Computed values

## O1 P2 Ti6 in C2/m, monoclinic
r²SCAN results
avg. Im ε_inter for λ from 800 to 2500 nm: 38